DFT results

compound	space group	functional	shear modulus [GPa]	Young's modulus [GPa]	Poisson ratio	density [g/cm³]	hydrostatic bulk modulus [GPa]	universal anisotropy index
cubic lanthanum platinum silicide LaPtSi	P2₁3	r²SCAN	28.4	78.5	0.38	8.94	113	0.41